DFT results

| Compound | Space group | Theory | Result |
|---|---|---|---|
| CoUSrBaO6 | F-43m, cubic | DFT-PBEsol | elastic Debye temperature 358.5 K |
| HfTiNi2Si2 | R3m | HSE12 | theoretical band gap 1.04 eV |